Calculations on rhombohedral CsSiI₃ in R3m, rhombohedral with r2SCAN yield a D_calc of 4.15 g/cm3, a ΔE vs. competing phases of 129 meV/atom and a cohesive energy of 2.63 eV per atom.
Calculations on cubic beryllium telluride BeTe in F4̄3m, cubic with r2SCAN yield a D_calc of 5.01 g/cm3, a ΔE vs. competing phases of -465 meV/atom and a cohesive energy of 3.50 eV per atom. In the lab, it shows a density of 5.09 g/cm³ (zincblende, calculated (X-ray) density) and a cohesive energy of 661 kJ/mol (heats of formation).
With r2SCAN, we obtain for GaAlN2 in P3m1 a D_calc of 4.75 g/cm3, a ΔE vs. competing phases of 8 meV/atom and a cohesive energy of 5.14 eV per atom.
Calculations on hexagonal ZnSe with r2SCAN yield a D_calc of 5.26 g/cm3, a ΔE vs. competing phases of -523 meV/atom and a cohesive energy of 2.85 eV per atom. As measured, ZnSe (P63mc) has a density of 5.26 g/cm³ (wurtzite, 300 K). As measured, ZnSe (F-43m) has a cohesive energy of 2.58 eV per atom (printed per chemical bond, four bonds per atom pair).
With r2SCAN, we obtain for cubic sodium lithium molybdenum oxide Na₃LiMo₄O₁₂ in Im3̄m, cubic a D_calc of 4.70 g/cm3, a ΔE vs. competing phases of 48 meV/atom, a cohesive energy of 5.24 eV per atom and a DOS(EF) of 0.21 per eV per atom.
With r2SCAN, we obtain for LiMnSiO4 in P212121 a D_calc of 3.68 g/cm3, a ΔE vs. competing phases of 17 meV/atom and a cohesive energy of 5.53 eV per atom.
Calculations on cubic Pb in Fm3̄m, cubic with r2SCAN yield a D_calc of 11.03 g/cm3, a ΔE vs. competing phases of -1 meV/atom, a cohesive energy of 2.82 eV per atom and a DOS(EF) of 0.49 per eV per atom. As measured, Pb (Fm-3m) has a density of 11.4 g/cm³ (fcc, 293 K) and a cohesive energy of 195 kJ/mol (atomisation enthalpy).
Calculations on POCl2F in Pnma with r2SCAN+rVV10 yield a D_calc of 2.14 g/cm3 and a cohesive energy of 3.70 eV per atom.